DFT results

compound & space group & method & remark & result \\
\hline
HfSnO4 & Pmmm & PBEsol & - & G$_{H}$ 97.16 GPa; VRH-averaged elastic modulus E 252.4 GPa; Poisson's ratio (Voigt–Reuss–Hill average) 0.299; v$_{L}$ (polycrystal) 6.453 km s⁻¹; polycrystalline shear wave velocity 3.457 km s⁻¹ \\
Pb$_{5}$Se$_{4}$Te & C2/m & SevenNet-0 (machine-learned potential) & - & G$_{H}$ 18.85 GPa; VRH-averaged elastic modulus E 48.98 GPa; Poisson's ratio (Voigt–Reuss–Hill average) 0.299; v$_{L}$ (polycrystal) 2.889 km s⁻¹; polycrystalline shear wave velocity 1.547 km s⁻¹; elastic-constant Debye temperature T$_{D}$ 163.4 K \\
calcium magnesium thallium bromide CaMgTl$_{2}$Br$_{6}$ & R-3 & MACE-MPA-0 (machine-learned potential) & - & G$_{H}$ 9.11 GPa; VRH-averaged elastic modulus E 23.83 GPa; stiffness matrix element C11 36.03 GPa; stiffness matrix element C12 18.39 GPa; stiffness matrix element C13 13.60 GPa; stiffness matrix element C33 26.95 GPa \\
ZrGeO4 & Pmn21 & rigid-ion Morse (force field) & - & G$_{H}$ 120.7 GPa; VRH-averaged elastic modulus E 315.1 GPa; Poisson's ratio (Voigt–Reuss–Hill average) 0.305; v$_{L}$ (polycrystal) 8.699 km s⁻¹; polycrystalline shear wave velocity 4.606 km s⁻¹; elastic-constant Debye temperature T$_{D}$ 687.5 K \\
MgZnHfTiN$_{4}$ & P2/m & PET-OMat-S (machine-learned potential) & - & G$_{H}$ 101.1 GPa; VRH-averaged elastic modulus E 258.5 GPa; ω$_{max}$(Γ) of the simulation cell 672.9 cm-1; Poisson's ratio (Voigt–Reuss–Hill average) 0.279; v$_{L}$ (polycrystal) 6.753 km s⁻¹; polycrystalline shear wave velocity 3.740 km s⁻¹ \\
CaZnPH & R-3m & SevenNet-l3i5 (machine-learned potential) & - & G$_{H}$ 36.79 GPa; VRH-averaged elastic modulus E 91.67 GPa; stiffness matrix element C11 122.9 GPa; stiffness matrix element C12 40.52 GPa; stiffness matrix element C13 32.07 GPa; stiffness matrix element C33 92.84 GPa \\
Hf-Zn-Ni-Al compound HfZnNiAl & P6$_{3}$mc & MACE-MPA-0 (machine-learned potential) & - & G$_{H}$ 75.65 GPa; VRH-averaged elastic modulus E 192.4 GPa; stiffness matrix element C11 240.0 GPa; stiffness matrix element C12 93.33 GPa; stiffness matrix element C13 82.66 GPa; stiffness matrix element C33 264.9 GPa \\
barium gallium tantalum oxide Ba$_{2}$GaTaO$_{6}$ & Fm-3m & PBEsol & - & G$_{H}$ 91.13 GPa; VRH-averaged elastic modulus E 231.8 GPa; stiffness matrix element C11 257.6 GPa; stiffness matrix element C12 125.2 GPa; stiffness matrix element C44 112.9 GPa \\
monoclinic ordered Cs2Te0.5Se0.5S2 & Cm, #8 & PET-OMat-S (machine-learned potential) & - & G$_{H}$ 5.50 GPa; VRH-averaged elastic modulus E 14.26 GPa; ω$_{max}$(Γ) of the simulation cell 359.5 cm-1; Poisson's ratio (Voigt–Reuss–Hill average) 0.298; v$_{L}$ (polycrystal) 2.254 km s⁻¹; polycrystalline shear wave velocity 1.209 km s⁻¹ \\
Cs$_{2}$AcLaSe$_{2}$S$_{2}$ & P2/m & PET-MAD-S 1.6 (machine-learned potential) & - & G$_{H}$ 21.19 GPa; VRH-averaged elastic modulus E 52.59 GPa; ω$_{max}$(Γ) of the simulation cell 218.5 cm-1; energy of mixing ΔE$_{mix}$ (reference states: Cs$_{2}$AcLaS$_{4}$ and Cs$_{2}$AcLaSe$_{4}$, both in space group P2/m) 14.59 meV/atom; Poisson's ratio (Voigt–Reuss–Hill average) 0.241; v$_{L}$ (polycrystal) 3.518 km s⁻¹ \\
tribarium diantimonide & P-3m1 & PET-OMat-S (machine-learned potential) & - & G$_{H}$ 11.03 GPa; VRH-averaged elastic modulus E 28.76 GPa; stiffness matrix element C11 42.21 GPa; stiffness matrix element C12 21.42 GPa; stiffness matrix element C13 17.62 GPa; stiffness matrix element C33 28.23 GPa \\
indium arsenate & Cmcm & PET-OMAD-S (machine-learned potential) & - & G$_{H}$ 40.70 GPa; VRH-averaged elastic modulus E 104.0 GPa; Poisson's ratio (Voigt–Reuss–Hill average) 0.277; v$_{L}$ (polycrystal) 5.008 km s⁻¹; polycrystalline shear wave velocity 2.782 km s⁻¹; elastic-constant Debye temperature T$_{D}$ 388.8 K \\
CsScS2 & P63/mmc & LDA & - & G$_{H}$ 33.20 GPa; VRH-averaged elastic modulus E 83.26 GPa; stiffness matrix element C11 94.22 GPa; stiffness matrix element C12 34.08 GPa; stiffness matrix element C13 33.19 GPa \\
potassium rubidium telluride KRbTe & F-43m & PET-OMAD-S (machine-learned potential) & - & G$_{H}$ 6.17 GPa; VRH-averaged elastic modulus E 15.80 GPa; stiffness matrix element C11 21.22 GPa; stiffness matrix element C12 7.35 GPa; stiffness matrix element C44 5.71 GPa; Poisson's ratio (Voigt–Reuss–Hill average) 0.280 \\
cadmium mercury zinc selenide Cd$_{2}$HgZnSe$_{4}$ & I-4 & Stillinger-Weber (force field) & - & G$_{H}$ 27.51 GPa; VRH-averaged elastic modulus E 71.01 GPa; ω$_{max}$(Γ) of the simulation cell 298.6 cm-1; energy of mixing ΔE$_{mix}$ (reference states: Hg$_{3}$ZnSe$_{4}$ and Cd$_{3}$ZnSe$_{4}$, both in space group I-42m) 0.532 meV/atom; Poisson's ratio (Voigt–Reuss–Hill average) 0.291; v$_{L}$ (polycrystal) 3.840 km s⁻¹ \\
PdNi5 & Cmmm & PET-OMat-S (machine-learned potential) & - & G$_{H}$ 82.09 GPa; VRH-averaged elastic modulus E 216.0 GPa; Poisson's ratio (Voigt–Reuss–Hill average) 0.316; v$_{L}$ (polycrystal) 5.650 km s⁻¹; polycrystalline shear wave velocity 2.932 km s⁻¹; elastic-constant Debye temperature T$_{D}$ 431.7 K \\
tungsten hafnium vanadium oxide WHfVO$_{6}$ & P312 & r²SCAN & not the ground state & G$_{H}$ 122.6 GPa; VRH-averaged elastic modulus E 312.5 GPa; stiffness matrix element C11 372.8 GPa; stiffness matrix element C12 153.7 GPa; stiffness matrix element C13 174.5 GPa; stiffness matrix element C33 329.2 GPa \\
aluminum tin telluride Al$_{2}$SnTe & I-42d & PET-MAD-S 1.6 (machine-learned potential) & - & G$_{H}$ 26.16 GPa; VRH-averaged elastic modulus E 64.63 GPa; stiffness matrix element C11 61.13 GPa; stiffness matrix element C12 29.80 GPa; stiffness matrix element C13 28.90 GPa; stiffness matrix element C33 69.13 GPa \\
InAt$_{3}$ & C2/m & PET-MAD-S 1.6+D3(BJ) (machine-learned potential) & - & G$_{H}$ 8.88 GPa; VRH-averaged elastic modulus E 23.36 GPa; Poisson's ratio (Voigt–Reuss–Hill average) 0.315 \\
Ga$_{3}$AlP$_{2}$Sb$_{2}$ & Amm2 & PET-OMat-S (machine-learned potential) & - & G$_{H}$ 35.54 GPa; VRH-averaged elastic modulus E 88.38 GPa; Poisson's ratio (Voigt–Reuss–Hill average) 0.243; Vickers hardness H$_{V}$ from an empirical formula 5.367 GPa; v$_{L}$ (polycrystal) 4.849 km s⁻¹; polycrystalline shear wave velocity 2.824 km s⁻¹ \\
potassium indium sulfide KInS$_{2}$ & I-4m2 & PET-OMAD-S (machine-learned potential) & - & G$_{H}$ 14.95 GPa; VRH-averaged elastic modulus E 38.91 GPa; stiffness matrix element C11 80.58 GPa; stiffness matrix element C12 5.41 GPa; stiffness matrix element C13 16.28 GPa; stiffness matrix element C33 57.59 GPa \\
TaSiC$_{2}$ & P6$_{3}$mc & PET-OMAD-S (machine-learned potential) & - & G$_{H}$ 92.60 GPa; VRH-averaged elastic modulus E 240.6 GPa; stiffness matrix element C11 364.7 GPa; stiffness matrix element C12 102.1 GPa; stiffness matrix element C13 128.0 GPa; stiffness matrix element C33 353.5 GPa \\
potassium yttrium ruthenium hydride KYRuH$_{6}$ & F-43m & PBEsol & - & G$_{H}$ 31.78 GPa; VRH-averaged elastic modulus E 81.57 GPa; stiffness matrix element C11 119.6 GPa; stiffness matrix element C12 34.27 GPa; stiffness matrix element C44 26.06 GPa \\
WTi$_{3}$Si$_{3}$Ge & Pm & PET-OMat-S (machine-learned potential) & - & G$_{H}$ 54.70 GPa; VRH-averaged elastic modulus E 146.0 GPa; Poisson's ratio (Voigt–Reuss–Hill average) 0.334; v$_{L}$ (polycrystal) 5.768 km s⁻¹; polycrystalline shear wave velocity 2.878 km s⁻¹; elastic-constant Debye temperature T$_{D}$ 387.9 K \\